DFT results

gas-phase ion-pair formation e⁻ + SnH3Me → SnH3⁺ + CH3⁻ + e⁻ by CCSD(T)//ωB97X-D3(BJ) (remark: not checked against measurements) -> thermodynamic threshold (T = 0 K) 10.49 eV
gas-phase ion-pair formation e⁻ + Nb(OEt)3 → Nb(OEt)2⁺ + OEt⁻ + e⁻ by r²SCAN-D4//ωB97X-D3(BJ) (remark: not checked against measurements) -> thermodynamic threshold (T = 0 K) 8.76 eV
gas-phase electron–ZrCl$_{4}$(PH$_{3}$) collision process yielding the ZrCl$_{3}$(PH$_{3}$)⁺ fragment ion, a neutral Cl atom and 2 free electrons by PBE0-D3(BJ)//ωB97X-D3(BJ) (remark: not checked against measurements) -> thermodynamic threshold (T = 0 K) 11.09 eV
gas-phase electron-impact dissociative ionization Sn(SiH$_{3}$)$_{4}$ + e⁻ → SiH$_{3}$⁺ + Sn(SiH$_{3}$)$_{3}$ + 2e⁻ by r²SCAN-D4//ωB97X-D3(BJ) (remark: not checked against measurements) -> thermodynamic threshold (T = 0 K) 10.88 eV
gas-phase dissociative electron attachment e⁻ + InMe2(O2CH) → InMe(O2CH)⁻ + CH3 by PBE0-D3(BJ)//ωB97X-D3(BJ) (remark: not checked against measurements) -> thermodynamic threshold (T = 0 K) 0.86 eV
the gas-phase dissociative ionization e⁻ + NsBu2 → CH3CHNCH(CH3)CH2CH3⁺ + C2H5 + 2 e⁻, parent molecule: di-sec-butylaminyl radical by PBE0-D3(BJ)//ωB97X-D3(BJ) (remark: not checked against measurements) -> thermodynamic threshold (T = 0 K) 9.03 eV
gas-phase dissociative electron attachment e⁻ + Et2O → OEt + C2H5⁻, parent molecule: diethyl ether by CCSD(T)//ωB97X-D3(BJ) (remark: not checked against measurements; a structure keeps a stray imaginary mode) -> thermodynamic threshold (T = 0 K) 3.84 eV
gas-phase electron-impact dissociative ionization SeH(SH) + e⁻ → SH⁺ + SeH + 2e⁻ by PBE0-D3(BJ)//ωB97X-D3(BJ) (remark: not checked against measurements) -> thermodynamic threshold (T = 0 K) 12.75 eV
gas-phase dissociative electron attachment e⁻ + AsH2(SMe) → AsH2 + SMe⁻ by r²SCAN-D4//ωB97X-D3(BJ) (remark: not checked against measurements) -> thermodynamic threshold (T = 0 K) 0.67 eV
H⁻ formation from gaseous SiH$_{2}$(NiPr$_{2}$) by electron-induced ion-pair dissociation, leaving SiH(NiPr$_{2}$)⁺ by CCSD(T)//ωB97X-D3(BJ) (remark: not checked against measurements) -> thermodynamic threshold (T = 0 K) 9.12 eV
gas-phase dissociative electron attachment e⁻ + Co(allyl)(CO)3 → Co(allyl)(CO)2⁻ + CO by B2GP-PLYP-D3(BJ)//ωB97X-D3(BJ) (remark: not checked against measurements; the double hybrid and the other functionals disagree; spin-contaminated) -> thermodynamic threshold (T = 0 K) 2.20 eV
the gas-phase dissociative ionization e⁻ + OCH2CF3 → CF3⁺ + HCHO + 2 e⁻, parent molecule: 2,2,2-trifluoroethoxyl radical by PBE0-D3(BJ)//ωB97X-D3(BJ) (remark: not checked against measurements) -> thermodynamic threshold (T = 0 K) 10.01 eV